Calculated properties

compound  case  functional  remark  log10 of the desorption rate constant of the gaseous product in s⁻¹ at 250 °C
a-SiO₂ with a surface OH coverage of 4.1 per nm²  reaction [C2H3O2]* + Mo(cht)(CO)3 → [C2H3O2]Mo(cht)(CO)2* + CO (Mo(cht)(CO)3 = tricarbonyl(cycloheptatriene)molybdenum) at a full inhibitor layer of acetic acid (bound by AcOH + OH* → C2H3O2* + H2O; 3.4 per nm²), less one molecule per cell,, 1.45 nm² supercell, gas pressure 10 Pa  transition-state theory on optB88-vdW//r²SCAN+rVV10  not checked against measurements; one patch of a glass that a learned potential made; the slab has a lower form; with estimated vibrations  12.6